crystal, system, method, remark, isotropic hyperfine parameter a for ¹¹B [MHz], axial part b of the boron-11 hyperfine tensor (where A∥ = a + 2b) [MHz], C_Q(¹¹B) [MHz], spin-up minus spin-down electron count in the atom's Voronoi cell [electrons]
h-BN, "B vacancy defect, at the measured lattice, charge 0, spin 1/2, about C2v symmetry, nucleus: B with 3 N at 1.41 to 1.46 Å, 2.96 Å from the atom with the most spin, mean of 2 alike", PBEsol on HSE06 geometries, may be spin-contaminated, 4.39, -3.97, 3.16, -0.006